Crystal  System  Theory  Remark  O 1s XPS binding energy shift (initial-state approximation) referenced to the mean of all O sites in the defect-free film [eV]  O 1s binding energy shift in the initial-state approximation, relative to the same atom without the defect [eV]
InGaZnO4 (amorphous, low density, 4.75 g/cm³)  O atom (bonded to 1 Ga and 2 Zn; 3.75 Å from the defect) at interstitial H (charge +1; as a hydroxyl; nearest metals Zn at 2.4 Å, In at 2.5 Å, Zn at 2.8 Å, Zn at 2.9 Å and Ga at 3.2 Å)  r2SCAN  not checked against measurements; a learned potential made the glass; includes a lasting rearrangement of the glass; without the cell's charged background, about 0.2 eV higher per unit of positive charge; with the core hole its sign may differ  -0.09  0.04